Crystal & Symmetry & System & Theory & Remark & Result \\
\hline
Li$_{8}$AlN (lithium aluminum nitride) & No. 156 & compare: mixture & PBEsol against the same mixture & - & formation energy with respect to competing phases (PBEsol) 40 meV/atom \\
Dy$_{2}$PbSi$_{2}$S$_{8}$ & No. 15 & - & r2SCAN & 4f moments left out & net magnetic moment μ 0.00 μB/atom \\
Li-Lu-Tl compound LiLuTl$_{2}$ & No. 123 & - & r2SCAN & - & net magnetic moment μ 0.00 μB/atom \\
TaSbO$_{4}$ & No. 15 & - & r²SCAN, averaged at 300 K & - & avg. m$_{h}$* 0.70 m_0 \\